{"compound": "B1 scandium monoselenide", "method": "anisotropic Eliashberg theory in r2SCAN", "anisotropic Eliashberg Tc (r2SCAN) [K]": 10.8}